DFT results

[PBEsol] Au2 Ca1 Se4 Si1 (I222) (remark: doubtful: it relaxed to a cell whose proportions differ from the given one's by over 8%): formation energy from the elements = -0.62 eV per atom
[SevenNet-l3i5 (machine-learned potential)] SrMg2Hg6 (Immm): formation energy from the elements = -0.23 eV per atom
[PBEsol] Au1 Co6 In4 Ni1 (P3m1): formation energy from the elements = 0.18 eV per atom
[PET-OMAD-S (machine-learned potential)] Al1 Nb6 Pb1 (Pm-3): formation energy from the elements = -0.05 eV per atom
[r²SCAN+SOC] In2 N1 Ti6 (P-3m1): formation energy from the elements = -0.66 eV per atom
[r²SCAN] Ir1 O12 Y6 (R-3): formation energy from the elements = -3.31 eV per atom
[PBEsol] In2AuSb (Amm2): formation energy from the elements = -0.08 eV per atom
[r²SCAN] Co1 Fe1 Ni4 Pt4 (P4mm): formation energy from the elements = -0.13 eV per atom
[PET-OMat-S (machine-learned potential)] Co1 Fe1 Hf1 Si1 (P4222): formation energy from the elements = -0.38 eV per atom
[PBEsol] La2 O6 Sn1 Sr1 (R3): formation energy from the elements = -2.86 eV per atom
[r²SCAN] Ru4 Ti3 Zn1 (R-3m): formation energy from the elements = -0.66 eV per atom
[PBEsol] As2 Bi1 Pd2 Sb1 (P21): formation energy from the elements = -0.30 eV per atom